Computed values

r²SCAN+rVV10 gives CaNi2SiAs (space group P4/nmm, tetragonal) a magnetic moment per atom of 0.00 Bohr magnetons per atom.
r²SCAN+rVV10 gives BiTeClO2(TeO3) (space group Cm, monoclinic) a magnetic moment per atom of 0.00 Bohr magnetons per atom.